Computed values

reaction Ti(N(CH3)2)2Cl2* + SiH3* → Ti(N(CH3)2)2Cl* + SiH3Cl* on Si/Ti-terminated Ti5Si3(0001) by optB88-vdW//rev-vdW-DF2 (remark: this method puts whole depositions too far uphill; the program warned about an electronic state) → reaction energy (each species adsorbed separately) 0.22 eV
In-Zn-O in the amorphous phase (In:Zn at. ratio 1:2), O atom (bonded to 1 In and 2 Zn; 3.99 Å from the defect) at an O vacancy holding one H (charge +1; as H on metal; the missing O was bonded to 1 In and 3 Zn; nearest metals Zn at 1.7 Å, Zn at 2.0 Å, Zn at 2.3 Å, In at 2.8 Å and In at 3.1 Å) by DFT (r2SCAN) (remark: not checked against measurements; a learned potential made the glass; includes a lasting rearrangement of the glass; without the cell's charged background, about 0.2 eV higher per unit of positive charge; with the core hole its sign may differ) → initial-state O 1s binding-energy shift (relative to its element's mean in the defect-free film) -0.58 eV, initial-state O 1s binding-energy shift (relative to the same atom without the defect) -0.05 eV
In-Ga-O in the amorphous phase (In:Ga at. ratio 2:1), O atom (bonded to 3 In and 1 Ga; 2.85 Å from the defect) at an O vacancy holding one H (charge +1; as H on metal; the missing O was bonded to 2 In and 2 Ga; nearest metals Ga at 1.8 Å, In at 2.2 Å, Ga at 2.3 Å, In at 2.4 Å and Ga at 3.4 Å) by DFT (r2SCAN) (remark: not checked against measurements; a learned potential made the glass; the structure isn't a minimum in HSE06; without the cell's charged background, about 0.2 eV higher per unit of positive charge; with the core hole its sign may differ) → initial-state O 1s binding-energy shift (relative to its element's mean in the defect-free film) 0.60 eV, initial-state O 1s binding-energy shift (relative to the same atom without the defect) 0.29 eV
single Ir interstitial in amorphous SiOₓ, x = 1.5, q = +1, mean over supercells by r2SCAN+rVV10 on r2SCAN geometries (remark: not checked against measurements; the glass is a bond-switching model; a lower path may be missing) → barrier to migrate 10 Å from its lowest site 4.57 eV
gaseous VOCl, name: chlorooxovanadium by G0W0@ωB97X-D3(BJ)//ωB97X-D3(BJ) (remark: not checked against measurements) → binding energy of occupied level 7 (counted from the highest, with levels of like energy grouped) 13.5 eV, binding energy of occupied level 8 (counted from the highest, with levels of like energy grouped) 23.9 eV, binding energy of occupied level 9 (counted from the highest, with levels of like energy grouped) 28.0 eV
(0001)-oriented wurtzite-type AlN between Ru(0001) electrodes at zero bias, 8 cation planes thick, hcp Ru strained to fit the film, abrupt single-domain model, with 1/3 H added for each outermost cation at its top interface, polarized away from the top interface by LDA on r2SCAN+rVV10 geometries (remark: not checked against measurements; sensitive to the k-mesh) → out-of-plane electric field in the film (negative if it opposes the polarization) 0.8 MV/cm
the aqueous conversion of [Ce(C6H5O7)(OH)(H2O)4] (square antiprismatic, singlet, ligand bound by 1 alcohol O and 2 carboxyl O, protonated at carboxyl O) to [Ce(C6H5O7)(OH)(H2O)2] (octahedral, singlet, ligand bound by 1 alcohol O and 2 carboxyl O, protonated at carboxyl O), balanced by liquid water; ligand, in any protonation state: citrate by PBE0-D3(BJ)/SMD//B3LYP-D4 with no outer waters (remark: not checked against measurements) → standard Gibbs energy change at 25 °C 1.5 kJ/mol
initially bare monoclinic HfO2(-111), after adding 10.7 HF per nm², one impact of a neutral 25 eV Ar atom, 0 K slab, normal-incidence trajectory whose line lies 1.26 Å from H 0.3 Å under the top and 1.79 Å from F 0.2 Å under the top, taken at the projectile's force maximum by PBEsol on r2SCAN geometries (remark: not checked against measurements; one trajectory, not a mean) → potential energy (relative to the slab at rest and the projectile far away) 8.95 eV
Si3Ge:Mn (P-4m2, [Mn] = 7.5×10²⁰ cm⁻³, 6.25% of Ge sites), periodically doped ordered alloy, neutral impurities, r2SCAN cell parameters from before doping, excluding SOC by HSE06 on r2SCAN geometries (remark: not checked against measurements; its carriers are neither clearly free nor bound) → shift on doping of the lowest level into which the conduction band edge splits (minority spin) 0.009 eV, spectral weight of the lowest level into which the conduction band edge splits (minority spin) 75 %, shift on doping of the second-lowest level into which the conduction band edge splits (minority spin) 0.315 eV, spectral weight of the second-lowest level into which the conduction band edge splits (minority spin) 18 %
substitutional Mn (for Ni) at the NiAl/wurtzite-AlN (110)/(000-1) coincidence interface, AlN N-terminated, interfacial solute density of one atom per 0.93 nm², 8:11 surface cells in coincidence at 12.4°, AlN side strained by 3.7% and -2.7% by DFT (PBEsol) (remark: the same calculation in r2SCAN missed its lab check; an idealized interface, with no sites tried inside the AlN; the conductor would break within itself first) → Rice-Wang change in the work of separation per solute atom (negative if embrittling) (solute on the NiAl fracture surface) -0.24 eV
intermediate in the aqueous oxidation of the Ge-Ge bond of GeH(OH)2-GeH3 (a cluster model of germanium) by ClO⁻, 3 further explicit waters, etchant at 1 mol/L, multistep oxidation; at this point: adduct by B3LYP-D4/C-PCM → Ge-Ge distance (bond to the leaving group) 2.454 Å
hydrolysis of the Ge–Si bond in the SiGe cluster model GeH2(SiH3)-SiH3 by H2O in aqueous solution, microsolvated by 6 additional waters, in pure water, direct adduct-free channel, not the lowest channel located by r2SCAN-D4/SMD//B3LYP-D4 (remark: this method missed its lab check; rough, as a constrained structure stands in for a saddle; ωB97M-V's barriers for Ge and SiGe are far above those from measured etch rates) → Gibbs energy barrier at 25 °C (largest rise from the reactants or any minimum reached first) 189.7 kJ/mol
baddeleyite (ZrO2), Ga(Zr)-Nb(Zr) associate, charge -1, spin 1/2, about C1 symmetry, nucleus: Nb with 7 O at 1.99 to 2.28 Å, part of the defect and with the most spin by hybrid DFT (HSE06) (remark: transition-metal guests' couplings missed their lab check; the orbital term is left out, and may be large) → axial ⁹³Nb hyperfine coupling b (A∥ = a + 2b) 108 MHz
Ga-Zn-O in the amorphous phase (Ga:Zn at. ratio 1:5), Zn atom (bonded to 4 O; to 3 O without the defect; 3.34 Å from the defect) at interstitial H (charge +1; as a hydroxyl; nearest metals Zn at 2.4 Å, Zn at 2.4 Å, Zn at 2.5 Å, Zn at 2.5 Å and Zn at 2.7 Å) by LAK on r2SCAN geometries (remark: such values missed their lab check; a learned potential made the glass; the sign means little, as η is near 1) → quadrupole coupling C_Q of ⁶⁷Zn -35.4 MHz
[Sn(C3H2O4)(OH)3(H2O)]⁻(aq), octahedral, singlet, ligand bound by 2 carboxyl O; ligand, in any protonation state: malonate by B3LYP-D4/C-PCM with 12 explicit outer waters → mean bond length from Sn to the ligand's carboxyl O 2.125 Å, mean bond length from Sn to hydroxide 2.037 Å, mean bond length from Sn to water 2.182 Å, number of hydrogen bonds donated to the outer waters 4, number of hydrogen bonds accepted from the outer waters 8
C in Fd-3m, Tc on C's site, charge +1, spin 1, about Td symmetry, nucleus: C with 4 C at 1.52 to 1.54 Å, 5.06 Å from the atom with the most spin, mean of 12 alike by DD-PBE0 on HSE06 geometries → isotropic ¹³C hyperfine coupling a 0.70 MHz, axial ¹³C hyperfine coupling b (A∥ = a + 2b) 0.17 MHz, net spin on the atom (in its Voronoi cell) 0.001 electrons
In-Zn-O in the amorphous phase (In:Zn at. ratio 1:1), O atom (bonded to 2 In and 2 Zn; 3.41 Å from the defect) at interstitial H (charge -1; as a hydroxyl; nearest metals In at 2.5 Å, In at 2.5 Å, In at 2.7 Å, Zn at 2.8 Å and In at 2.9 Å) by LAK on r2SCAN geometries (remark: such values missed their lab check; a learned potential made the glass; it may ionize in a larger cell; metals trap two of the electrons, and in HSE06 such forms are almost never as stable as charge +1) → quadrupole coupling C_Q of ¹⁷O 4.25 MHz
hydroxylated α-Al2O3(0001), with 15.3 bridging OH per nm², ordered monolayer of the aminosilane C15H36N2Si (O-H* + R-SiMe2(NMe2) → O-SiMe2R* + HNMe2, R = 11-aminoundecyl), 2.56 molecules per nm², 2 per cell by r2SCAN+rVV10 on rev-vdW-DF2 geometries (remark: not checked against measurements) → reaction energy per molecule (from the uncoated surface and the gas, negative if favourable) -1.05 eV
wurtzite AlN in P63mc, Li on Al's site, charge 0, spin 1, about Cs symmetry by PBEsol on HSE06 geometries → net spin on all the Al atoms 0.04 electrons, net spin on all the Li atoms 0.06 electrons, net spin on all the N atoms 1.91 electrons
H-terminated Si(100)-(2×1) (one H per dimer atom), band of the symmetric C-H stretch of CH3 bonded to N (2 modes per cell) at the reacting site after the step Si-H* + Mo(NtBu)2(NMe2)2 → Si-Mo(NtBu)2(NMe2)* + HNMe2, cell area 1.2 nm² by rev-vdW-DF2 (remark: the product may have lower forms) → harmonic wavenumber (intensity-weighted mean) 2876 cm-1
the reaction SiBr2* → SiBr* + Br* on Si-terminated ZrSi2(021) (axes c < a < b) by harmonic transition-state theory on rev-vdW-DF2 (remark: this method missed its lab check on barriers) → log10 of the forward rate constant in s⁻¹ (200 °C) 10.9, log10 of the forward rate constant in s⁻¹ (300 °C) 11.1, log10 of the forward rate constant in s⁻¹ (400 °C) 11.3, log10 of the backward rate constant in s⁻¹ (300 °C, per site at unit coverages) 2.8, log10 of the reaction probability per collision from the gas (300 °C) 0.0
In-Zn-O in the amorphous phase (In:Zn at. ratio 5:1), O atom (bonded to 3 In and 1 Zn at 2.04 to 2.39 Å), defect-free, melt-quenched sample 3 by DFT (r2SCAN) (remark: such values missed their lab check; a learned potential made the glass) → quadrupole coupling C_Q of ¹⁷O 3.77 MHz, field-gradient asymmetry η 0.23
clean iridium (111) surface, ordered monolayer of the carboxylic acid C8H8O2 (R-COOH → RCOO* + ½ H2, R = benzyl) by r2SCAN+rVV10 on rev-vdW-DF2 geometries (remark: not checked against measurements; a thicker slab probably binds a little more strongly; a small difference, which magnifies errors) → reaction energy per added molecule (on going from 3.93 to 4.49 per nm², negative if favourable) 0.3 eV, reaction energy per added molecule (on going from 4.49 to 5.24 per nm², negative if favourable) -0.3 eV
alpha-quartz SiO2, As(Si)-Ga(Si) associate, charge +1, spin 1/2, about C1 symmetry, nucleus: O with 2 Si at 1.59 to 1.63 Å, 2.55 Å from the atom with the most spin by r2SCAN on HSE06 geometries (remark: HSE06, which gave the structure, may spread the hole too far) → quadrupole coupling eQVzz/h of ¹⁷O -4.49 MHz, net spin on the atom (in its Voronoi cell) 0.076 electrons